Calculated properties

When interstitial H near the interface of amorphous Al2O3 on amorphous SiO2 (1.5 Å into the amorphous SiO2 from interface 2, bonded to 1 O at charge +1, bonded to 1 Al at charge -1) is calculated with HISS (remark: one site in one model; the same calculation in HSE06 missed its lab check), the E_t − E_v (+1/-1), a-Al2O3 is 4.75 eV.